Within MACE-MPA-0 (machine-learned potential), orthorhombic ScNbH$_2$ [Pmmm] (remark: without LO-TO splitting) is found to have a highest zone-center phonon of 1338 cm-1.